Calculated properties

compound & space group & method & distance to the next valence band [eV] \\
\hline
orthorhombic RbCdRhF$_6$ & Imma & r2SCAN & 0.00 \\
ZnAl2TeSe3 & P1 & r²SCAN+rVV10 & 0.19 \\
rhombohedral RbH$_3$Cl$_4$ & R$\bar{3}$c & r2SCAN & 0.00 \\
Ag3Sc3HfTe8 & R-3m & r²SCAN+rVV10 & 0.00 \\
orthorhombic RbHg$_2$I & Cmcm & r²SCAN+rVV10 & 0.00 \\
TlAgCeCl6 & P-31c & r²SCAN+rVV10 & 0.04 \\
BaMg2V2O8 & I41/acd & r2SCAN & 0.00 \\
BaBiSbO6 & P-31c & r2SCAN & 0.00 \\
tetragonal Cs$_2$SrPa$_2$S$_7$ & I4/mmm & r²SCAN+rVV10 & 0.00 \\
orthorhombic Sr$_2$LaNbN$_4$ & Pmn2$_1$ & r2SCAN & 0.13 \\
triclinic C$_{22}$H$_{30}$MgO$_{10}$ & P$\bar{1}$ & r²SCAN+rVV10 & 0.00 \\
orthorhombic Mg$_2$ZnAs$_2$ & Ibam & r2SCAN & 0.25 \\